First-principles data

Formula & Space group & System & Method & Result & experiment \\
\hline
AuInTe$_{4}$Zn$_{2}$(1 0 1) slab & I$\bar{4}$2m & - & DFT (r2SCAN) & γ$_{surf}$ 0.3 J/m2 & - \\
CsGdO$_{2}$ & P6$_{3}$/mmc & temperature: 300 & Boltzmann equation in PET-OMat, on a structure that the potential relaxed and DFT didn't & κ$_{C}$/(κ$_{P}$ + κ$_{C}$) at 300 K (phonon BTE, ML potential) 4.96 %; 4-phonon scattering normalised by total scattering for heat-transporting modes at 300 K (phonon Boltzmann equation, MLFF) 11.3 %; phonon mean free path at 50% cumulative lattice thermal conductivity at 300 K (BTE, machine-learning potential) 15.6 nm; 300 K lattice thermal conductivity (LTC) along a from the Peierls–Boltzmann equation using a machine-learned potential 4.63 W/m·K; MLIP-BTE κ$_{l}$ ∥ b at 300 K 4.63 W/m·K; lattice contribution to the c-axis thermal conductivity at 300 K from Boltzmann transport theory with a machine learning potential (MLP) 2.62 W/m·K & - \\
Nd$_{2}$O$_{9}$Zr$_{3}$ & P$\bar{1}$ & - & DFT (r2SCAN) & low-frequency dielectric constant 26 & - \\
rutile-type O$_{2}$Zr & P4$_{2}$/mnm & - & G0W0@r²SCAN & computed E$_{g}$ (G0W0, target gap for shifting the spectrum) 5.65 eV; computed G0W0 band gap 5.65 eV & O2Zr (phase not stated): band gap 5.7 eV (approximate) \\
NaPrSe$_{3}$Sn(1 0 0) slab & Imm2 & - & r²SCAN+rVV10 & γ$_{surf}$ 0.5 J/m2 & - \\
O$_{6}$SnTa$_{2}$ & P4 & - & r²SCAN with the gap of HSE06, with independent particles & n$_{max}$ at 532 nm 2.29 & - \\
Sc3S4 & Pm-3m & - & DFT (r2SCAN) & ΔH$_{f}$ -2.1 eV per atom & - \\
CsHf$_{4}$Ni$_{4}$Te$_{10}$Y & Cm & - & DFT (r2SCAN) & rigidity modulus 9 GPa; Young's modulus E 24 GPa & - \\
N$_{2}$O$_{4}$ScSi$_{2}$Y & P$\bar{1}$ & - & DFT (r2SCAN) & rigidity modulus 72 GPa; Young's modulus E 183 GPa & - \\
O$_{16}$Sc$_{11}$Zr & I4/mmm & - & DFT (r2SCAN) & density ρ 4.32 g cm⁻³; energy above the lowest-energy combination of other phases 243 meV atom⁻¹; cohesive energy E$_{c}$ 6.84 eV per atom; electronic DOS g(E$_{F}$) 0.14 per eV per atom & - \\
AlAs$_{2}$GaSi$_{2}$ & P3m1 & - & r²SCAN+rVV10 & density ρ 3.85 g cm⁻³; energy above the lowest-energy combination of other phases 35 meV atom⁻¹; cohesive energy E$_{c}$ 4.07 eV per atom & - \\
PbZrO3 & Pbam & - & PBE0 & total magnetic moment per atom 0.0 μB/atom & - \\
Mg2NiBeGe2 & P-4m2 & - & DFT (r2SCAN) & density ρ 4.72 g cm⁻³; energy above the lowest-energy combination of other phases 96 meV atom⁻¹; electronic DOS g(E$_{F}$) 0.31 per eV per atom & - \\
O$_{6}$Y$_{3}$Zr & R$\bar{3}$ & - & r²SCAN+rVV10 & density ρ 5.24 g cm⁻³; energy above the lowest-energy combination of other phases 90 meV atom⁻¹; cohesive energy E$_{c}$ 7.32 eV per atom & - \\
CuRuZn$_{4}$ & Amm2 & - & r²SCAN, from the Fermi surface & mean intraband plasma frequency 5.08 eV & - \\
BiIn$_{3}$Te$_{2}$ & I4/mmm & - & r²SCAN+rVV10 & total magnetic moment per atom 0.0 μB/atom & - \\
BeLa$_{2}$O$_{6}$Si(3 3 1) slab & Fm$\bar{3}$m & - & DFT (r2SCAN) & γ$_{surf}$ 1.1 J/m2 & - \\
NaLiMg2Al(PO4)3 & Iba2 & - & hybrid DFT (HSE06) & computed band gap 7.1 eV & - \\
NiAlSi & F-43m & spin-orbit: if heavy & phonons alone in r²SCAN, at 300 K & intrinsic (phonon-limited) resistivity ρ$_{e}$-ph at T = 300 K (r²SCAN plus SOC correction, if any) 6.75 μΩ-cm; electron MFP at 300 K (r²SCAN, incl. SOC correction if any) 14.2 nm & - \\
Sb$_{2}$SrZn$_{2}$ & P$\bar{3}$m1 & - & DFT (r2SCAN) & total magnetic moment per atom 0.0 μB/atom & - \\
B$_{2}$HfO$_{6}$Sr & R$\bar{3}$ & - & DFT (r2SCAN) & ε$_{elec}$ from r2SCAN 3.13 & - \\
γ′-GaSe & R-3m & - & r²SCAN with independent particles and HSE06's gap & variation of the optical absorption onset with polarisation 1.41 eV; high-frequency dielectric constant ε$_{∞}$ in the independent-particle approximation 7.29; theoretical maximum solar cell efficiency for a film 500 nm thick 20.5 %; linear absorption coefficient at a wavelength of 589 nm 1.25 per μm & GaSe (phase not stated): electronic permittivity 7.443 (high frequency) \\
BaGaNO & Pbca & temperature: 300 & Boltzmann equation in PET-MAD, on a structure that the potential relaxed and DFT didn't & average fractional linewidth Γ/ω at T = 300 K from the phonon BTE with an ML potential 10.07 % & - \\
NbO$_{4}$Si & I4$_{1}$/amd & - & hybrid DFT (HSE06) & ΔH$_{f}$ -2.7 eV per atom & - \\